Simulation summary

Within LAK on r2SCAN geometries, an O atom (bonded to 2 In and 1 Ga at 1.85 to 2.16 Å) in amorphous indium gallium oxide with an atomic In:Ga ratio of 1:2 (non-defective cell, melt-quench realization 5) (remark: such values missed their lab check; a learned potential made the glass) is found to have a C_Q(¹⁷O) of 5.62 MHz.
An O atom (bonded to 2 In and 1 Ga; 2.81 Å from the defect) at an O vacancy holding two H (charge 0; as two H on metals; the missing O was bonded to 2 In and 2 Ga; nearest metals In at 1.9 Å, Ga at 2.1 Å, In at 2.1 Å, Ga at 2.9 Å and Ga at 3.4 Å) in amorphous indium gallium oxide with an atomic In:Ga ratio of 2:1 was studied in r²SCAN (remark: such values missed their lab check; a learned potential made the glass; includes a lasting rearrangement of the glass), where its C_Q(¹⁷O) equals 4.79 MHz and its η (EFG) equals 0.15.
Within LAK on r2SCAN geometries, an O atom (bonded to 1 In and 3 Zn; 2.65 Å from the defect) at an O vacancy holding one H (charge -1; as H on metal; the missing O was bonded to 2 In and 2 Zn; nearest metals Zn at 1.7 Å, In at 1.8 Å, Zn at 2.0 Å, In at 2.4 Å and In at 3.5 Å) in amorphous In-Ga-Zn oxide (In:Ga:Zn = 2:1:3) (remark: such values missed their lab check; a learned potential made the glass; it may ionize in a larger cell; metals trap two of the electrons, and in HSE06 such forms are almost never as stable as charge +1) is found to have a C_Q(¹⁷O) of -2.65 MHz.
Within HSE06 on r2SCAN geometries, an O atom (bonded to 1 In, 1 Ga and 1 Zn; 2.70 Å from the defect) at an O vacancy (charge +2; the missing O was bonded to 1 In, 2 Ga and 1 Zn; nearest metals In at 2.2 Å, Ga at 2.3 Å, Ga at 2.3 Å, Zn at 2.4 Å and Ga at 3.2 Å) in amorphous In-Ga-Zn oxide (In:Ga:Zn = 1:2:1) (remark: such values missed their lab check; a learned potential made the glass; includes a lasting rearrangement of the glass) is found to have a C_Q(¹⁷O) of 6.07 MHz.
Within LAK on r2SCAN geometries, an O atom (bonded to 2 Ga and 1 Zn at 1.82 to 1.94 Å) (the higher in coupling of 2 such) in amorphous Ga-Zn oxide (Ga:Zn = 2:1) (defect-free, quenched sample 3) (remark: such values missed their lab check; a learned potential made the glass) is found to have a C_Q(¹⁷O) of 5.43 MHz.
An O atom (bonded to 3 Ga; 2.71 Å from the defect) at an O vacancy (charge +2; the missing O was bonded to 3 Ga; nearest metals Ga at 1.9 Å, Ga at 2.2 Å, Ga at 2.3 Å, Ga at 3.0 Å and Ga at 3.5 Å) in amorphous gallium zinc oxide with an atomic Ga:Zn ratio of 5:1 was studied in r²SCAN (remark: such values missed their lab check; a learned potential made the glass), where its C_Q(¹⁷O) equals 4.23 MHz and its η (EFG) equals 0.50.
An O atom (bonded to 1 In and 2 Ga; 3.97 Å from the defect) at interstitial H (charge -1; as H on metal; nearest metals Ga at 1.7 Å, In at 1.8 Å, Ga at 2.3 Å, In at 2.8 Å and Ga at 3.6 Å) in amorphous In-Ga oxide (In:Ga = 1:5) was studied in r²SCAN (remark: such values missed their lab check; a learned potential made the glass; usually not the lowest form at this charge), where its C_Q(¹⁷O) equals 5.78 MHz and its η (EFG) equals 0.24.
An O atom (neighbours Zn at 1.96 Å (which has 4 O), Zn at 1.97 Å (4 O), Zn at 2.02 Å (4 O), In at 2.15 Å (3 O); 3.09 Å from the defect) at an O vacancy holding one H (charge -1; as H on metal; the missing O was bonded to 2 In and 2 Zn; nearest metals Zn at 1.8 Å, Zn at 2.0 Å, In at 2.3 Å, In at 2.7 Å and Zn at 3.4 Å) in amorphous indium zinc oxide with an atomic In:Zn ratio of 1:5 was studied in HSE06 on r2SCAN geometries (remark: such values missed their lab check; a learned potential made the glass; it may ionize in a larger cell; metals trap two of the electrons, and in HSE06 such forms are almost never as stable as charge +1), where its C_Q(¹⁷O) equals 0.85 MHz and its η (EFG) equals 0.59.
Within r²SCAN, an O atom (bonded to 2 In and 1 Ga; 2.72 Å from the defect) at interstitial H (charge -1; as a hydroxyl; nearest metals Ga at 2.3 Å, In at 2.6 Å, In at 2.8 Å, Ga at 3.0 Å and In at 3.3 Å) in amorphous indium gallium oxide with an atomic In:Ga ratio of 3:1 (remark: such values missed their lab check; a learned potential made the glass; the structure isn't a minimum in HSE06; it may ionize in a larger cell; metals trap two of the electrons, and in HSE06 such forms are almost never as stable as charge +1; includes a lasting rearrangement of the glass) is found to have a C_Q(¹⁷O) of 4.93 MHz and a η (EFG) of 0.16.
Within LAK on r2SCAN geometries, an O atom (bonded to 3 In; 2.97 Å from the defect) at an O vacancy (charge 0; the missing O was bonded to 1 In, 1 Ga and 1 Zn; nearest metals Zn at 1.5 Å, Ga at 1.7 Å, In at 2.5 Å, In at 3.1 Å and Ga at 3.4 Å) in amorphous In-Ga-Zn oxide (In:Ga:Zn = 3:2:1) (remark: such values missed their lab check; a learned potential made the glass) is found to have a C_Q(¹⁷O) of 5.22 MHz.
An O atom (bonded to 1 In, 1 Ga and 2 Zn; 2.91 Å from the defect) at an O vacancy (charge +2; the missing O was bonded to 2 In, 1 Ga and 1 Zn; nearest metals Zn at 2.3 Å, Ga at 2.3 Å, In at 2.4 Å, In at 2.4 Å and Zn at 3.7 Å) in a-InGaZnO4 obtained at a quenching rate of 3 K ps⁻¹ was studied in LAK on r2SCAN geometries (remark: such values missed their lab check; a learned potential made the glass), where its C_Q(¹⁷O) equals -2.39 MHz.
An O atom (of a hydroxyl; neighbours Ga at 1.83 Å (which has 4 O), Zn at 1.92 Å (4 O); H at 0.981 Å; 0.98 Å from the defect) at interstitial H (charge +1; as a hydroxyl; nearest metals Ga at 2.4 Å, Zn at 2.6 Å, Ga at 2.7 Å, Ga at 2.9 Å and Zn at 3.0 Å) in amorphous oxide with a metal composition of In:Ga:Zn = 1:3:2 was studied in LAK on r2SCAN geometries (remark: such values missed their lab check; a learned potential made the glass), where its C_Q(¹⁷O) equals 6.56 MHz and its η (EFG) equals 0.89.
An O atom (bonded to 3 In and 1 Zn; 3.84 Å from the defect) at interstitial H (charge -1; as H on metal; nearest metals In at 1.8 Å, In at 1.9 Å, In at 2.1 Å, Zn at 3.1 Å and In at 3.4 Å) in amorphous In-Zn oxide (In:Zn = 5:1) was studied in r²SCAN (remark: such values missed their lab check; a learned potential made the glass; the structure isn't a minimum in HSE06; usually not the lowest form at this charge; the sign means little, as η is near 1), where its C_Q(¹⁷O) equals -1.89 MHz and its η (EFG) equals 0.91.
An O atom (bonded to 1 In and 2 Ga; 3.93 Å from the defect) at interstitial H (charge -1; as H on metal; nearest metals Ga at 1.6 Å, Ga at 2.3 Å, Ga at 2.5 Å, Ga at 2.7 Å and Ga at 3.0 Å) in amorphous oxide with a metal composition of In:Ga:Zn = 2:3:1 was studied in HSE06 on r2SCAN geometries (remark: such values missed their lab check; a learned potential made the glass; usually not the lowest form at this charge), where its C_Q(¹⁷O) equals 5.03 MHz.
An O atom (bonded to 4 In; 3.75 Å from the defect) at interstitial H (charge +1; as a hydroxyl; nearest metals Ga at 2.6 Å, In at 2.6 Å, In at 2.8 Å, In at 3.0 Å and In at 3.3 Å) in amorphous oxide with a metal composition of In:Ga:Zn = 4:1:1 was studied in LAK on r2SCAN geometries (remark: such values missed their lab check; a learned potential made the glass; the structure isn't a minimum in HSE06; includes a lasting rearrangement of the glass), where its C_Q(¹⁷O) equals -2.99 MHz.
Within r2SCAN with semicore states, an O atom (bonded to 3 In and 1 Ga at 1.84 to 2.49 Å) in amorphous oxide with a metal composition of In:Ga:Zn = 3:1:1 (non-defective cell, melt-quench realization 5) (remark: such values missed their lab check; a learned potential made the glass; the sign means little, as η is near 1) is found to have a C_Q(¹⁷O) of 3.61 MHz.
An O atom (bonded to 4 In; 3.93 Å from the defect) at an O vacancy (charge 0; the missing O was bonded to 1 In, 1 Ga and 2 Zn; nearest metals Ga at 1.5 Å, Zn at 1.7 Å, Zn at 2.1 Å, In at 2.4 Å and Zn at 3.4 Å) in amorphous oxide with a metal composition of In:Ga:Zn = 4:2:3 was studied in HSE06 on r2SCAN geometries (remark: such values missed their lab check; a learned potential made the glass), where its C_Q(¹⁷O) equals 2.60 MHz.
An O atom (bonded to 3 Ga; 3.69 Å from the defect) at interstitial H (charge +1; as a hydroxyl; nearest metals Ga at 2.4 Å, Ga at 2.6 Å, In at 2.6 Å, Zn at 2.8 Å and In at 3.3 Å) in amorphous oxide with a metal composition of In:Ga:Zn = 1:4:1 was studied in r²SCAN (remark: such values missed their lab check; a learned potential made the glass; includes a lasting rearrangement of the glass; the sign means little, as η is near 1), where its C_Q(¹⁷O) equals 6.19 MHz and its η (EFG) equals 0.92.
Within LAK on r2SCAN geometries, an O atom (bonded to 3 In and 1 Zn; 3.41 Å from the defect) at two interstitial H from a split H2 (charge 0; as one H on metal and a hydroxyl; the metals nearest to either H are Zn at 1.6 Å, Zn at 1.9 Å, Ga at 2.3 Å, Zn at 2.5 Å and In at 2.7 Å) in amorphous oxide with a metal composition of In:Ga:Zn = 3:1:2 (remark: such values missed their lab check; a learned potential made the glass; includes a lasting rearrangement of the glass) is found to have a C_Q(¹⁷O) of 2.13 MHz.
An O atom (bonded to 1 Ga and 3 Zn; 3.30 Å from the defect) at an O vacancy (charge 0; the missing O was bonded to 1 Ga and 2 Zn; nearest metals Ga at 1.5 Å, Zn at 1.8 Å, Zn at 2.1 Å, Ga at 2.8 Å and Ga at 3.3 Å) in amorphous gallium zinc oxide with an atomic Ga:Zn ratio of 1:1 was studied in r²SCAN (remark: such values missed their lab check; a learned potential made the glass; the sign means little, as η is near 1), where its C_Q(¹⁷O) equals -1.93 MHz and its η (EFG) equals 0.94.
Within LAK on r2SCAN geometries, an O atom (bonded to 1 In, 1 Ga and 2 Zn; to 1 Ga and 3 Zn without the defect; 2.77 Å from the defect) at interstitial H (charge -1; as H on metal; nearest metals Zn at 1.6 Å, Zn at 1.7 Å, Ga at 3.0 Å, Ga at 3.1 Å and Zn at 3.6 Å) in amorphous oxide with a metal composition of In:Ga:Zn = 1:1:4 (remark: such values missed their lab check; a learned potential made the glass; usually not the lowest form at this charge) is found to have a C_Q(¹⁷O) of -3.13 MHz.
An O atom (neighbours Zn at 1.98 Å (which has 4 O), Zn at 2.01 Å (3 O), In at 2.14 Å (6 O), In at 2.15 Å (6 O); 2.64 Å from the defect) at an O vacancy holding one H (charge -1; as H on metal; the missing O was bonded to 4 Zn; nearest metals Zn at 1.7 Å, Zn at 1.7 Å, Zn at 1.9 Å, Zn at 2.3 Å and Zn at 3.2 Å) in amorphous In-Zn oxide (In:Zn = 1:2) was studied in r²SCAN (remark: such values missed their lab check; a learned potential made the glass; it may ionize in a larger cell; metals trap two of the electrons, and in HSE06 such forms are almost never as stable as charge +1), where its C_Q(¹⁷O) equals 1.87 MHz and its η (EFG) equals 0.39.
An O atom (bonded to 2 In and 1 Zn; 3.30 Å from the defect) at interstitial H (charge +1; as a hydroxyl; nearest metals In at 2.7 Å, In at 2.8 Å, Zn at 2.8 Å, In at 2.9 Å and In at 3.1 Å) in amorphous indium zinc oxide with an atomic In:Zn ratio of 2:1 was studied in HSE06 on r2SCAN geometries (remark: such values missed their lab check; a learned potential made the glass), where its C_Q(¹⁷O) equals 4.84 MHz.
An O atom (bonded to 3 Ga; 2.46 Å from the defect) at an O vacancy with one H 2.9 Å away (charge -1; as H on metal; the missing O was bonded to 3 Ga; the metals nearest to the vacant site are Ga at 1.3 Å, Ga at 1.6 Å, Ga at 2.6 Å, Ga at 3.5 Å and Ga at 3.5 Å) in amorphous-phase Ga2O3 was studied in LAK on r2SCAN geometries (remark: such values missed their lab check; a learned potential made the glass; metals trap two of the electrons), where its C_Q(¹⁷O) equals 4.00 MHz.